Within r²SCAN+rVV10, the reaction Hf(NMe2)4 → C8H23HfN4* + H* (by C-H scission; Hf(NMe2)4 = tetrakis(dimethylamido)hafnium) at a full inhibitor layer of diethyl sulfide (bound by Et2S → C2H5S* + C2H5*; 2.5 per nm²) on bare Ru(0001) surface (1.57 nm² supercell) (remark: the inhibitors move aside, over an unknown barrier) is found to have a reacting C-H distance at the transition state of 1.59 Å, a reacting H-Ru distance at the transition state of 1.71 Å and a reacting C-Ru distance at the transition state of 2.35 Å.